- AlGeTe3, V_Ge^× defect in a sheet, 40-atom cell: DFT-r2SCAN (remark: doubtful: the moment doesn't fit the electron count, so bands are partly filled on this k-mesh) net μ_spin per cell 1.007 μB, maximum spin magnetic moment on a single atom 0.075 μB
- 2H β-GaSe, Ru_Ga defect, 1 in 16: HSE06+D3(BJ) (remark: doubtful: the k-mesh, or the interpolation on it, may be too coarse) net μ_spin per cell 0.500 μB, maximum spin magnetic moment on a single atom 0.464 μB
- C40 CrSi2, V_Si^× defect, 27-atom cell: WC (remark: doubtful: the moment doesn't fit the electron count, so bands are partly filled on this k-mesh) net μ_spin per cell 1.674 μB, maximum spin magnetic moment on a single atom 0.524 μB
- HfTi3Si2C6 [P3m1, #156], V_C^× defect (site 4 of 6), 48-atom cell: DFT-PBEsol (remark: doubtful) net μ_spin per cell 0.396 μB, maximum spin magnetic moment on a single atom 0.090 μB
- Mg3HgZn2Te6 [P3m1, #156], Ag_Hg defect, 1 in 4: DFT-r2SCAN (remark: doubtful: the moment doesn't fit the electron count, so bands are partly filled on this k-mesh) net μ_spin per cell 0.556 μB, maximum spin magnetic moment on a single atom 0.090 μB
- RbPbSbCl6 [P312, #149], Pb_Cl^× defect, 27-atom cell: DFT-r2SCAN net μ_spin per cell 0.999 μB, maximum spin magnetic moment on a single atom 0.314 μB
- Ba3ZrFe2O9 [P-3m1, #164], K_Ba defect (site 2 of 2), 1 in 9: WC net μ_spin per cell 23 μB
- ScAlNb2O8 [Cm], neutral Al-on-Nb antisite (5-fold site), 36-atom cell: r2SCAN+D3(BJ) net μ_spin per cell 0.000 μB, maximum spin magnetic moment on a single atom 0.757 μB